Simulation summary

1. Pt2Se3 (R-3m): r²SCAN+rVV10 calculated electronic band gap E<sub>g</sub> with SOC included 0.00 eV
2. Bi<sub>2</sub>IrO<sub>6</sub> (Pc): r²SCAN calculated electronic band gap E<sub>g</sub> with SOC included 0.00 eV